O2(a) → 2 O(a), HfN(100), Hf/N termination was studied in harmonic transition-state theory on RPBE//rev-vdW-DF2 (remark: no saddle was found on the path), where its log10 k_fwd (s⁻¹) at 200 °C equals 13.0, its log10 k_fwd (s⁻¹) at 300 °C equals 13.1, its log10 k_fwd (s⁻¹) at 400 °C equals 13.1, its log10 kb (s⁻¹ per site, unit coverages) at 300 °C equals -17.8 and its log₁₀ of the surface reaction probability per collision from the gas phase at 300 °C equals 0.0.
Within harmonic transition-state theory on optB88-vdW//rev-vdW-DF2, the reaction Rh(CH2CHCHCH2)(Cp)* → Rh(Cp)* + CH2CHCHCH2* on Rh(211) precovered with 7.9 NH per nm² (1.78 nm² cell) (remark: the same calculation in rev-vdW-DF2 missed its lab check on clean surfaces' barriers; may be too fast, as any rise to the separated fragments isn't counted) is found to have a log10 k_fwd (s⁻¹) at 200 °C of 6.2, a log10 k_fwd (s⁻¹) at 300 °C of 7.2, a log10 k_fwd (s⁻¹) at 400 °C of 7.9 and a log10(sr) at 300 °C, with sr the reactive sticking coefficient without blocking by the layer of -0.8.